Computed values

Calculations on Ga2CuSiN4 (space group P-6m2, no. 187) with PBE+D3 (remark: doubtful) yield a D(E) averaged from about 0.4 eV below to about 0.4 eV above E<sub>F</sub> of 0.175 states/eV per atom.
Calculations on pyrite palladium diselenide with PBEsol yield a D(E) averaged from about 0.4 eV below to about 0.4 eV above E<sub>F</sub> of 0.568 states/eV per atom.
Calculations on a neutral Sn vacancy defect in SnInAg<sub>2</sub> (space group P4/mmm, No. 123) (32-site supercell) with LDA yield a D(E) averaged from about 0.4 eV below to about 0.4 eV above E<sub>F</sub> of 0.339 states/eV per atom.
Calculations on a Mn-for-Ti substitution (site 2 of 3) in Al<sub>9</sub>Nb<sub>3</sub>Ti<sub>4</sub> (space group P4/mmm, No. 123) (1/8 substitution) with PBEsol yield a D(E) averaged from about 0.4 eV below to about 0.4 eV above E<sub>F</sub> of 0.620 states/eV per atom, a spin polarization around the Fermi energy of -3.91 %, a total spin moment per cell of 2.029 Bohr magnetons and a largest atomic spin magnetic moment of 2.515 Bohr magnetons.
With PBE+D3(BJ), we obtain for ZnCd<sub>2</sub>O<sub>3</sub> (space group P-3m1, No. 164) a D(E) averaged from about 0.4 eV below to about 0.4 eV above E<sub>F</sub> of 0.026 states/eV per atom.
Calculations on a Ge-for-Sb substitution (next to 8 Cu and 4 Ni) in Cu<sub>3</sub>Ni<sub>3</sub>Sb<sub>2</sub> (space group P-4m2, No. 115) (1/8 substitution) with r²SCAN yield a D(E) averaged from about 0.4 eV below to about 0.4 eV above E<sub>F</sub> of 0.482 states/eV per atom.
Calculations on Lu2Co5RuB4 (space group Cmmm) with r²SCAN yield a D(E) averaged from about 0.4 eV below to about 0.4 eV above E<sub>F</sub> of 0.515 states/eV per atom and a mixing enthalpy with respect to P6/mmm LuCo<sub>3</sub>B<sub>2</sub> and P6/mmm LuRu<sub>3</sub>B<sub>2</sub> of 13.32 meV per atom.
With PBEsol, we obtain for a neutral Y vacancy defect in cubic Laves phase Ir<sub>2</sub>Y (24-site supercell) a D(E) averaged from about 0.4 eV below to about 0.4 eV above E<sub>F</sub> of 0.762 states/eV per atom.
Calculations on Ru<sub>3</sub>LaB<sub>2</sub> (space group P6/mmm, No. 191) with PBE yield a D(E) averaged from about 0.4 eV below to about 0.4 eV above E<sub>F</sub> of 0.730 states/eV per atom.
Calculations on WTaHf<sub>2</sub>C<sub>3</sub> (space group R3m, No. 160) with RPBE yield a D(E) averaged from about 0.4 eV below to about 0.4 eV above E<sub>F</sub> of 0.458 states/eV per atom.
Calculations on a neutral Hf vacancy defect in Hf<sub>2</sub>CuSb<sub>3</sub> (space group P-4m2, No. 115) (24-site supercell) with PBE yield a D(E) averaged from about 0.4 eV below to about 0.4 eV above E<sub>F</sub> of 0.548 states/eV per atom.
Calculations on a neutral Mo vacancy (site 1 of 2) in Mo3CrN4 (space group P-6m2) (32-atom cell) with PBE yield a D(E) averaged from about 0.4 eV below to about 0.4 eV above E<sub>F</sub> of 0.518 states/eV per atom.
Calculations on Pb<sub>2</sub>Ge<sub>2</sub>Se<sub>3</sub>Te<sub>3</sub> (space group Cm, No. 8) with optB88-vdW yield a D(E) averaged from about 0.4 eV below to about 0.4 eV above E<sub>F</sub> of 0.507 states/eV per atom.
With PBE, we obtain for Mo<sub>2</sub>VTiS<sub>8</sub> (space group P-1, No. 2) a D(E) averaged from about 0.4 eV below to about 0.4 eV above E<sub>F</sub> of 0.594 states/eV per atom, a spin polarization around the Fermi energy of 3.99 % and a largest atomic spin magnetic moment of 0.592 Bohr magnetons.
With optB88-vdW, we obtain for a neutral Se vacancy defect (site 3 of 4) in MoNbSe<sub>4</sub> (space group P-3m1, No. 164) (36-site supercell) (remark: doubtful) a D(E) averaged from about 0.4 eV below to about 0.4 eV above E<sub>F</sub> of 0.387 states/eV per atom.
Calculations on a neutral Ni vacancy defect in Al<sub>2</sub>Ni (space group I4/mmm, No. 139) (27-site supercell) with PBE yield a D(E) averaged from about 0.4 eV below to about 0.4 eV above E<sub>F</sub> of 0.288 states/eV per atom.
Calculations on a vanadium-for-Ti substitution (8-fold site) in Ti<sub>5</sub>Ge<sub>3</sub> (space group P6<sub>3</sub>/mcm, No. 193) (10% V-doped) with PBE yield a D(E) averaged from about 0.4 eV below to about 0.4 eV above E<sub>F</sub> of 0.721 states/eV per atom.
With PBE+D3(BJ), we obtain for MoTiS<sub>3</sub>Se (space group P3m1, No. 156) (remark: doubtful: the average over energy may be far from the value at the Fermi level itself, and can even change the other way) a D(E) averaged from about 0.4 eV below to about 0.4 eV above E<sub>F</sub> of 0.267 states/eV per atom.
Calculations on an O-for-N substitution in osbornite (titanium(III) nitride) (25% O-doped) with PBEsol yield a D(E) averaged from about 0.4 eV below to about 0.4 eV above E<sub>F</sub> of 0.461 states/eV per atom.
With PBE, we obtain for a Sn-for-Ga substitution (14-fold site) in Ga<sub>4</sub>PtRhLi<sub>2</sub> (space group R-3m, No. 166) (+2% biaxial strain in the (0001) plane (cubic {111}), 1 in 16 substituted) a D(E) averaged from about 0.4 eV below to about 0.4 eV above E<sub>F</sub> of 0.316 states/eV per atom.
Calculations on Sn<sub>3</sub>CuAu<sub>2</sub> (space group P-3m1, No. 164) with PBEsol yield a D(E) averaged from about 0.4 eV below to about 0.4 eV above E<sub>F</sub> of 0.363 states/eV per atom.
With PBEsol, we obtain for a neutral Cr vacancy in CuCr2S4 (space group I41/amd) (28-atom cell) a D(E) averaged from about 0.4 eV below to about 0.4 eV above E<sub>F</sub> of 0.489 states/eV per atom, a spin polarization around the Fermi energy of 67.94 %, a total spin moment per cell of 14.56 Bohr magnetons and a largest atomic spin magnetic moment of 2.716 Bohr magnetons.
Calculations on Al<sub>6</sub>Co<sub>2</sub>RhRu<sub>3</sub> (space group Cmmm, No. 65) with LAK yield a D(E) averaged from about 0.4 eV below to about 0.4 eV above E<sub>F</sub> of 0.437 states/eV per atom.
Calculations on a neutral Nb vacancy in TaNbCN (space group P63mc) (under -0.8% of biaxial strain in the (0001) plane, 32-atom cell) with PBE (remark: doubtful: the average over energy may be far from the value at the Fermi level itself, and can even change the other way) yield a D(E) averaged from about 0.4 eV below to about 0.4 eV above E<sub>F</sub> of 0.271 states/eV per atom.
Calculations on a neutral Ge interstitial in CGe4Si7 (space group Cm) (36-atom cell) with LDA yield a D(E) averaged from about 0.4 eV below to about 0.4 eV above E<sub>F</sub> of 0.087 states/eV per atom.
Calculations on BaK (space group Pm-3m, No. 221) with PBEsol yield a D(E) averaged from about 0.4 eV below to about 0.4 eV above E<sub>F</sub> of 1.470 states/eV per atom, a ħω_p (directional average) of 2.916 eV, a ⟨ρλ⟩ (orientational average) of 25.46 10⁻¹⁶ Ω m² and a ΔH<sub>mix</sub> from the Im-3m end members K and Ba of 164.3 meV per atom.
Calculations on a neutral In vacancy defect in L12 InAg<sub>3</sub> (space group Pm-3m, No. 221) (32-site supercell) with LAK (remark: doubtful: the k-mesh, or the interpolation on it, may be too coarse) yield a D(E) averaged from about 0.4 eV below to about 0.4 eV above E<sub>F</sub> of 0.267 states/eV per atom.
Calculations on a neutral N vacancy (next to 6 Ta) in Ta2Nb3N5 (space group P-6m2) (40-atom cell) with PBEsol yield a D(E) averaged from about 0.4 eV below to about 0.4 eV above E<sub>F</sub> of 0.195 states/eV per atom.
Calculations on a neutral Ti-on-Al antisite in AlGaTi<sub>4</sub>C<sub>2</sub> (space group P-6m2, No. 187) (32-site supercell) with AM05 yield a D(E) averaged from about 0.4 eV below to about 0.4 eV above E<sub>F</sub> of 0.506 states/eV per atom.
Calculations on a neutral V vacancy in VSi2 (space group P3112) (27-atom cell) with PBE yield a D(E) averaged from about 0.4 eV below to about 0.4 eV above E<sub>F</sub> of 0.440 states/eV per atom.
With LDA, we obtain for YNb5VSn6 (space group Cmm2) a D(E) averaged from about 0.4 eV below to about 0.4 eV above E<sub>F</sub> of 0.490 states/eV per atom.
With r²SCAN, we obtain for a neutral Sn vacancy defect (site 2 of 2) in Sn<sub>3</sub>CuO<sub>4</sub> (space group Pmm2, No. 25) (32-site supercell) a D(E) averaged from about 0.4 eV below to about 0.4 eV above E<sub>F</sub> of 0.206 states/eV per atom.